Computed values

According to SevenNet-l3i5 (machine-learned potential), tetragonal SrCuF₄ (strontium copper fluoride) (I4/mcm) has a formation energy from the elements of -2.80 eV/atom.
According to HISS, rhombohedral Mg₂YBiO₆ (magnesium yttrium bismuth oxide) (R3) has a volume per atom of 12.0 Å³/atom.
According to PET-OMat-S (machine-learned potential), orthorhombic Zn-Al compound Zn₄Al (Cmmm) has a volume per atom of 17.0 Å³/atom.
At the PET-OMAD-S (machine-learned potential) level, tetragonal ordered Hf₀.₅Zr₀.₅H₂ (P4/mmm) shows a bulk modulus B of 145 GPa.
At the DFT-r2SCAN level, cubic Rb₂PdAgF₆ (rubidium palladium silver fluoride) (Fm-3m) shows a volume per atom of 16.3 Å³/atom.
At the DFT-r2SCAN level, triclinic RbCdSbBr₃Cl₃ (P1) (ε_[100] = -0.8%, uniaxial) shows a strain-induced change in total energy of 0.082 meV atom⁻¹ and a stress along the uniaxial loading direction (positive for tension) of -0.102 GPa.
According to PBEsol+DMFT, BaSrCaFeO5 (Imm2) (at 2 GPa) has a largest paramagnetic-state d-shell local moment at long times of 2.434 μB and a max. d-shell μ_inst of 2.707 μB.
At the DFT-HSE06 level, hexagonal Cu-In compound CuIn (P6₃/mmc) shows a volume per atom of 19.1 Å³/atom.